We ran r2SCAN+U on Fe7O9F3 (space group R3) and found that its modulus of elasticity in shear is 57 GPa and its tensile modulus is 152 GPa.
We ran HSE06 on Mg3Ga8Al2Sn3P16 (space group No. 112) and found that its calculated min. direct gap is 2.19 eV and its calculated E_gap with SO coupling is 2.16 eV.
We ran r²SCAN on YNb2C3 (space group No. 164) and found that its cell volume per atom is 12.5 Å3/atom.
We ran r²SCAN on the (10-14) facet of HfTa2AlB4 (space group No. 194) and found that its work function is 4.29 eV.